| formula | symmetry | theory | RPBE molecular adsorption energy of N2 [eV] |
|---|---|---|---|
| (211) Cr2CoB2 surface | Immm | RPBE | -0.42 |
| (010) Sr6Rh surface | Pnma | RPBE | -0.74 |